## CaRhNiSn$_2$ (space group I$\bar{4}$m2)
DFT (PBEsol) results
formation enthalpy: -0.5 eV/atom

## NbAuAl (space group P6$_3$/mmc)
DFT (PBEsol) results
formation enthalpy: -0.3 eV/atom

## Mg$_2$AgAlSe$_4$ (space group I$\bar{4}$2m)
DFT-LDA results
formation enthalpy: -0.9 eV/atom

## CaCoSn (space group P4/nmm)
DFT (PBEsol) results
formation enthalpy: -0.3 eV/atom